First-principles data

Si2CGe [Cm] by DFT (PBE) → DOS within ~0.2 eV of EF 0.131 states/eV per atom
Zr2Ir [I4/mcm] by DFT (LDA) → DOS within ~0.2 eV of EF 1.182 states/eV per atom
(11-20) rhombohedral BaAg2Ga surface [R-3m, no. 166], 6.9 Å film by optB88-vdW → DOS within ~0.2 eV of EF 0.583 states/eV per atom
(100) monoclinic ordered W0.5Mo0.5Si2 surface [C2/m, no. 12], 15.6 Å film by DFT (PBEsol) → DOS within ~0.2 eV of EF 0.304 states/eV per atom